DFT results

formula & symmetry & case & method & energy relative to the P3m1 ordering with 33% unlike pairs [meV atom⁻¹] \\
\hline
rhombohedral SnSiGe$_{2}$ & R3m & - & PBEsol & 0.316 \\
trigonal Cd$_{3}$SeTe$_{2}$ & P3m1 & P3m1 ordered phase, 17% dissimilar pairs & bond-order (force field) & 0.827 \\